First-principles data

Task: estimate the r²SCAN+rVV10 result for the reaction Se-Se + HBr → Se-Br + H-Se of one molecule with one Se-Se bond in amorphous GeSe2 (at one 2.36 Å bond picked as typical, with the attacked Se bonded to 1 Ge and 1 Se, and the leaving Se to 1 Se and 1 Ge at an angle of 101° to the bond, at the transition state) (remark: a learned potential made the glass; other bonds change too).
Answer: partial-Hessian imaginary frequency (remaining host atoms fixed) 77 cm⁻¹, Se···Se separation between the attacked centre and the departing atom 3.42 angstrom, internuclear distance r between the attacked selenium and the bromine of the attacking molecule 3.18 angstrom, separation of the migrating hydrogen from the molecule-derived bromine 2.09 angstrom and d(Se_leaving–H_transferred) 1.53 angstrom